{"formula": "orthorhombic CrGe2Se3", "sg": "Immm", "xc": "PBEsol", "volume [Å³ per atom]": 20.2}
{"formula": "hexagonal TaZrN2", "sg": "P-6", "xc": "PBEsol", "density of states within about 0.4 eV of the Fermi level [states/eV per atom]": 0.413}
{"formula": "Nb7Co6", "sg": "R-3m", "case": "+1% uniaxial strain along [0001]", "xc": "PBEsol", "density of states within about 0.4 eV of the Fermi level [states/eV per atom]": 1.085, "energy relative to the unstrained cell [meV/atom]": 1.229, "uniaxial stress, positive in tension [GPa]": 2.861}
{"formula": "orthorhombic SiSe2", "sg": "Ibam", "case": "+3% biaxial strain in the (100) plane, other dimensions held", "xc": "GLLB-SC", "mean electron mass [electron masses]": 0.80}